Computed values

Q: What does r2SCAN+rVV10 give for Y–Ga co-doped polar o-phase ZrO₂ (Pca2_1) with Y on 3.12% and Ga on 3.12% of cation sites, compensated by vacancies on 1.56% of O sites (at zero stress, single quasirandom Zr₃₀YGaO₆₃ supercell without domain walls, tensor axes: 1 long axis, 3 along P (P = 0 in fluorite)) (remark: not checked against measurements)?
A: The piezoelectric constant d33 is -2.1 pm/V, the piezoelectric constant d31 is -1.1 pm/V, the piezoelectric constant d32 is -3.3 pm/V, the piezoelectric constant d15 is -1.5 pm/V, the piezoelectric constant d24 is 11.1 pm/V and the piezoelectric constant d33,f of a clamped film (along c) is -3.53 pm/V.

Q: What does r2SCAN-D4//ωB97X-D3(BJ) give for gaseous SiOCl(OH) (name: chloro(hydroxo)oxosilicon) (remark: not checked against measurements)?
A: The vertical ionization energy is 10.92 eV, the adiabatic ionization energy is 10.40 eV, the vertical electron affinity is 0.24 eV, the adiabatic electron affinity is 1.35 eV and the anion vertical detachment energy is 2.64 eV.

Task: estimate the r2SCAN+rVV10 result for dichlorobis(cyclopentadienyl)hafnium adsorbed on amorphous MoO₃ with 4.1 OH/nm² (model of the native oxide on Mo) (1.46 nm² supercell) (remark: one patch of a glass that a learned potential made).
Answer: change in the cell's dipole moment on adsorption (positive if its positive end points outward) 0.33 e Å, zero-point correction to the adsorption energy 0.02 eV and harmonic entropy of adsorption (250 °C, 1 bar) -201 J/(mol K)

Q: What does r²SCAN give for w-Al₀.₇₅Sc₀.₂₅N:Y with Y at 8.33% of cation sites ((0001) epitaxial film, -1% biaxial strain, alloy modeled by one Al₃₂Sc₁₂Y₄N₄₈ SQS) (remark: the same calculation in r2SCAN+rVV10 missed its lab check)?
A: The electromechanical coupling kt² is 13.2 %.

Task: estimate the rev-vdW-DF2 result for solid Ca(diglyme)(C2H12B2N)2 (C2H12B2N has SMILES [BH3-][N+]([BH3-])(C)C) (molecular crystal, orthorhombic, sp. gr. Pnma, 4 f.u. per unit cell).
Answer: mean Ca-O bond length 2.445 Å, mean Ca-B bond length 2.858 Å, shortest intermolecular B-H contact 2.72 Å, shortest intermolecular H-H contact 2.02 Å and shortest intermolecular C-H contact 2.91 Å

Q: What does transition-state theory on optB88-vdW//r2SCAN+rVV10 give for Mo(CO)6 adsorbed on a full inhibitor layer of butyltrihydroxysilane (bound by Si(nBu)(OH)3 + H* → SiC4H11O2* + H2O; 2.8 per nm²) on amorphous SiO₂ surface bearing 4.1 OH groups per nm² (1.45 nm² supercell) (remark: not checked against measurements; one patch of a glass that a learned potential made; the slab has a lower form; with estimated vibrations)?
A: The Arrhenius activation energy of molecular desorption (250 °C) is 0.80 eV, the log10 of the rate constant of molecular desorption in s⁻¹ (150 °C) is 6.8, the log10 of the rate constant of molecular desorption in s⁻¹ (250 °C) is 8.7 and the log10 of the rate constant of molecular desorption in s⁻¹ (350 °C) is 9.9.

Q: What does rev-vdW-DF2//r2SCAN+rVV10 give for MoOF4 adsorbed on amorphous Al₂O₃ surface bearing 7.2 OH groups per nm² (1.11 nm² supercell) (remark: not checked against measurements; one patch of a glass that a learned potential made; the reference surface relaxed to a lower form; the slab has a lower form)?
A: The molecular adsorption energy (negative if bound) is -1.74 eV.

Task: estimate the LAK on r2SCAN geometries result for an O atom (bonded to 2 In and 1 Zn; 3.66 Å from the defect) at an O vacancy holding one H (charge +1; as H on metal; the missing O was bonded to 1 In and 3 Zn; nearest metals Zn at 2.0 Å, Zn at 2.1 Å, Zn at 2.4 Å, In at 2.5 Å and In at 3.0 Å) in amorphous phase of In-Ga-Zn-O with 3:1:1 cation stoichiometry (remark: such values missed their lab check; a learned potential made the glass).
Answer: quadrupole coupling C_Q of ¹⁷O 4.36 MHz

Q: What does detailed balance with unit sticking on RPBE//rev-vdW-DF2 give for SiI2 adsorbed on Si-terminated CoSi2(111) (remark: the same calculation in rev-vdW-DF2 missed its lab check on binding energies)?
A: The log10 of the desorption rate constant in s⁻¹ (200 °C) is 1.3, the log10 of the desorption rate constant in s⁻¹ (300 °C) is 4.1 and the log10 of the desorption rate constant in s⁻¹ (400 °C) is 6.0.

Task: estimate the GGA-PBEsol result for In-doped polar orthorhombic HfO₂ (Pca2₁) with In on 12.5% of cation sites and charge-compensating vacancies on 3.12% of O sites (cell relaxed to zero stress, single Hf₂₈In₄O₆₂ SQS, all units switched together via the tetragonal structure) (remark: not checked against measurements; the tetragonal structure is no minimum here, so the path may pass by others).
Answer: switching barrier 61.5 meV per formula unit, energy of the reversed state relative to the start, with the dopants left in place 33.7 meV per formula unit and spontaneous polarization (half the charge switched along c) 43.1 μC/cm²

Q: What does r²SCAN give for an In atom (with a share of the trapped electrons; neighbours O at 2.10, 2.20, 2.20 and 2.41 Å; nearest metal Zn at 2.58 Å; 4.55 Å from the defect) at interstitial H (charge -1; as a hydroxyl; nearest metals Zn at 2.4 Å, Zn at 2.5 Å, Zn at 2.7 Å, In at 3.2 Å and Ga at 3.3 Å) in InGaZnO₄ in a low-density amorphous state at 5.53 g/cm³ (remark: a learned potential made the glass; it may ionize in a larger cell; metals trap two of the electrons, and in HSE06 such forms are almost never as stable as charge +1; includes a lasting rearrangement of the glass)?
A: The gain of s electrons in the atom's sphere (relative to the same atom without the defect) is 0.15.

Q: What does ωB97M-V//ωB97X-D3(BJ) give for gas-phase bond cleavage in CrO₂(OH)₂⁻ yielding CrO(OH)₂ + O⁻ (remark: not checked against measurements; unsure, as CCSD(T) disagrees; the double hybrid and the other functionals disagree)?
A: The dissociation energy at 0 K is 5.34 eV.

Task: estimate the RPBE-D3//r2SCAN+rVV10 result for SiH2(NEt2)2 adsorbed on bare Ge(100), with buckled dimers (p(2×2)) (coverage 0.39 per nm², intact) (remark: the same calculation in r2SCAN+rVV10 missed its lab check).
Answer: adsorption energy (negative if bound) -1.01 eV

Task: estimate the r2SCAN + Landauer transport result for the hcp Ru(0001) / L10 TiAl(101) junction (stack given from the bottom up, 4/2 in-plane cell matching, maximum strain 2.7%, parallel close-packed rows) (remark: this method missed its lab check on sharp joins of pure metals; an idealized interface; may not be converged; its magnetic state is unsure).
Answer: specific resistance of one spin channel alone (spin up) 2.52 fΩ m² and specific resistance of one spin channel alone (spin down) 2.56 fΩ m²

Task: estimate the HSE result for ruthenium replacing hafnium (RuHf) in monoclinic HfO₂ (charge -1, spin 1/2, about C1 symmetry, nucleus: O with 3 Hf at 2.08 to 2.13 Å, 2.66 Å from the atom with the most spin).
Answer: principal ¹⁷O hyperfine value (smallest in size) -18.8 MHz, principal ¹⁷O hyperfine value (middle in size) -18.8 MHz, principal ¹⁷O hyperfine value (largest in size) -39.1 MHz and core-polarization part of the isotropic ¹⁷O hyperfine coupling 5.11 MHz

Q: What does transition-state theory on r2SCAN+rVV10 give for the reaction GeCl4(g) → GeCl3* + Cl* (dissociative adsorption) at two bonded surface atoms (bare Si and bare Si) on H-terminated Si(110) except at the reaction site (1.25 nm² surface cell) (remark: this method missed its lab check on barriers)?
A: The log10 of the rate constant of crossing the barrier in s⁻¹ (from the adsorbed state, 800 °C) is 11.8 and the log10 of the rate constant of crossing the barrier in s⁻¹ (from the adsorbed state, 1000 °C) is 11.9.

Task: estimate the PBEsol (partly with r2SCAN force constants) + T-matrix and Boltzmann transport result for a phosphorus interstitial defect (Pᵢ) in 4H-SiC (4H host, 1×10²⁰ defects per cm³ in charge state +1, scattering by free electrons and holes omitted) (remark: the same calculation in r2SCAN missed its lab check on dopants that give free carriers; the defect's scattering is probably a little low; from a small supercell, whose images affect the defect strongly).
Answer: lattice thermal conductivity at 300 K (perpendicular to c) 151 W/(m K) and lattice thermal conductivity at 300 K (along c) 135 W/(m K)

Q: What does rev-vdW-DF2 give for the reaction Cu(acac)2* → Cu(acac)* + acac* on Al-terminated θ-CuAl2(001) precovered with 2.7 C2H5 per nm² (1.83 nm² cell, acac: acetylacetonate) (remark: this method missed its lab check on clean surfaces' barriers; the saddle has no imaginary mode on a rigid slab; the surface itself rearranges)?
A: The energy of the transition state relative to the gas-phase reactant is -4.12 eV.

Task: estimate the HSE result for an interstitial N2 molecule in amorphous In-Ga oxide (In:Ga = 1:2) (at a site beside a void where it rests at charge 0 as an N2 molecule, with N bonded to In at 2.56 Å, and N bonded to no metal, Fermi level at the conduction band minimum, against N2 gas) (remark: a learned potential made the glass; not checked against measurements; without dispersion; one site in one model).
Answer: formation energy (charge 0) 1.29 eV

Task: estimate the binary-encounter-Bethe (BEB) theory on Hartree-Fock orbitals with an ωB97M-V threshold result for gaseous FeCpH (name: (cyclopentadienyl)hydridoiron) (remark: not checked against measurements; Hartree-Fock's electronic state may differ from DFT's).
Answer: electron-impact ionization rate coefficient (Maxwellian electrons, kT = 2 eV) 6.4e-16 m³/s, electron-impact ionization rate coefficient (Maxwellian electrons, kT = 3 eV) 4.1e-15 m³/s, electron-impact ionization rate coefficient (Maxwellian electrons, kT = 5 eV) 2.2e-14 m³/s and electron-impact ionization rate coefficient (Maxwellian electrons, kT = 10 eV) 1e-13 m³/s

Task: estimate the r2SCAN+rVV10 result for polar orthorhombic (Pca21) Hf0.5Zr0.5O2 with Si on 6.25% of the cation sites and uncompensated vacancies on 3.12% of the O sites (stress-free, one quasi-random Hf15Zr15Si2O62 cell, uniform polarization reversal with oxygen crossing the cation planes, through Pbcm) (remark: the polar phase is strongly distorted).
Answer: mean travel of the anions relative to the cations 0.815 Å and effective charge of an anion over its travel -2.06 e

Q: What does r2SCAN on r2SCAN+rVV10 geometries give for a surface O atom (bonded to 3 Zn, and to Hf of the adsorbate; level with the adsorbate-free surface's top heavy atom; one of 2 alike) beside the adsorbed product of the step HfCl4 → HfCl3* + Cl* on bare wurtzite ZnO(101̄0) surface (adsorbed at a surface density of 0.75 × 10¹⁴ per cm²) (remark: the product may have lower forms)?
A: The Bader charge of O (ground state) is -1.26 e, the Bader charge of O (with the core hole, counting its charge) is -0.80 e and the range of the initial-state O 1s shifts over the like atoms (highest less lowest) is 0.19 eV.

Q: What does HSE06 on r2SCAN geometries give for a Zn atom (bonded to 4 O; 3.98 Å from the defect) at interstitial H (charge -1; as H on metal; nearest metals Zn at 1.7 Å, Ga at 1.7 Å, Zn at 2.9 Å, Zn at 3.0 Å and In at 3.3 Å) in amorphous phase of In-Ga-Zn-O with 1:1:2 cation stoichiometry (remark: such values missed their lab check; a learned potential made the glass; usually not the lowest form at this charge; includes a lasting rearrangement of the glass)?
A: The quadrupole coupling C_Q of ⁶⁷Zn is 34.2 MHz.

Task: estimate the r²SCAN result for tungsten replacing hafnium (WHf) in ZrHfO₄ in Pc, monoclinic (spin magnetic moments of 1 and 0 μB in charge states -5 and -6, respectively) (remark: one charge is never the lowest (negative U); the same atoms are lower as another defect; an unsure charge correction; one charge would lose its carrier to a band; from an extrapolated curve; such values missed their lab check).
Answer: relaxation energy (charge -6, from the geometry of charge -5) 1.50 eV and Huang Rhys factor (charge -6, from the geometry of charge -5) 49

Task: estimate the r2SCAN+rVV10 result for the reaction Mo(cht)(CO)3 → Mo(cht)(CO)2* + CO* (Mo(cht)(CO)3 = tricarbonyl(cycloheptatriene)molybdenum) on Mo (110), bare (1.12 nm² supercell).
Answer: Bader charge of the reacting C atom at the transition state -0.21 e

Q: What does harmonic transition-state theory on RPBE//rev-vdW-DF2 give for SiHF₃_ad → SiHF₂_ad + F_ad on δ-Ni₂Si (100) (Ni-terminated, axes b < a < c) (remark: it probably has a faster way to split)?
A: The log10 of the forward rate constant in s⁻¹ (200 °C) is 4.0, the log10 of the forward rate constant in s⁻¹ (300 °C) is 5.5, the log10 of the forward rate constant in s⁻¹ (400 °C) is 6.6, the log10 of the backward rate constant in s⁻¹ (300 °C, per site at unit coverages) is 6.7 and the log10 of the reaction probability per collision from the gas (300 °C) is -7.3.

Task: estimate the GGA-PBEsol result for PdAsS in P2₁3, cubic (r2SCAN-optimized geometry).
Answer: product ρλ of resistivity and mean free path (constant mean free path) 20.0 ×10⁻¹⁶ Ω m²

Q: What does scalar-relativistic r2SCAN give for an isolated system of one neutral magnesium atom and one neutral silicon atom (lowest state found, referenced to the free atoms) (remark: not checked against measurements)?
A: The interaction energy (0.1 Å apart) is 12413.6 eV, the interaction energy (0.125 Å apart) is 8716.8 eV, the interaction energy (0.15 Å apart) is 6434.6 eV, the interaction energy (0.2 Å apart) is 3806.4 eV, the interaction energy (0.25 Å apart) is 2399.4 eV and the interaction energy (0.3 Å apart) is 1592.9 eV.

Task: estimate the ωB97X-D3(BJ) result for the transition state of the gas-phase reaction MoH2Cp2 + SiH3NHSiH3 → MoH(N(SiH3)2)Cp2 + H2 (singlet path; second reactant: a molecular model of an imide bridge; surface modeled: silicon nitride).
Answer: Mo-H distance (breaking bond) 2.37 Å, Mo-H Mayer bond order (breaking bond) 0.20, H-N distance (breaking bond) 1.93 Å, H-N Mayer bond order (breaking bond) 0.00, Mo-N distance (forming bond) 2.97 Å and Mo-N Mayer bond order (forming bond) 0.16

Q: What does ωB97M-V//ωB97X-D3(BJ) give for the product complex of the gas-phase abstraction IrF6 + SiCl3 → IrF5 + SiCl3F (triplet) (remark: not checked against measurements; strong spin-orbit coupling is left out)?
A: The enthalpy at 298 K relative to the separated reactants is -442.9 kJ/mol.

Task: estimate the rev-vdW-DF2 on r2SCAN+rVV10 geometries result for the reaction Si-N + H2O → Si-OH + H-N of one molecule with one Si-N bond in amorphous SiCN:H with a hydrogen content of 21 at.% (simulation cell Si₄₆N₃₂C₂₆H₂₈) (at one 1.79 Å bond picked for a low transition state and for a low product, with the attacked Si bonded to 1 H and 3 N, and the leaving N to 3 Si at angles of 89° and 120° to the bond) (remark: not checked against measurements; the glass is a bond-switching model; this glass's gap and easiest reactions may be those of defects).
Answer: energy of the molecule beside the bond before it reacts (relative to the free gas and the empty glass) -0.65 eV

Q: What does r²SCAN give for rs-Al₀.₈₃Sc₀.₁₇N with 4.17 cation% Y (fully relaxed, single Al₃₈Sc₈Y₂N₄₈ SQS) (remark: not checked against measurements)?
A: The lattice constant a is 4.180 Å.